{"formula": "the reaction NH3* → NH2* + H* on Mo(321) precovered with 2.4 (Cp) per nm²", "case": "1.67 nm² cell", "xc": "harmonic transition-state theory on RPBE//rev-vdW-DF2", "remark": "the layer has a lower arrangement that the search missed; any barrier to entering the layer is left out", "log10 of the reaction probability per collision from the gas (300 °C, if the layer doesn't block it)": -8.9}
{"formula": "the reaction Ru(EtCp)2* → Ru(cyclo[C(CHCH3)CHCHCHCH])(EtCp)* + H* on Ru(0001) precovered with 3.8 CO per nm²", "case": "1.59 nm² cell", "xc": "harmonic transition-state theory on RPBE//rev-vdW-DF2", "remark": "any barrier to entering the layer is left out; may be too fast, as any rise to the separated fragments isn't counted", "log10 of the reaction probability per collision from the gas (300 °C, if the layer doesn't block it)": -16.1}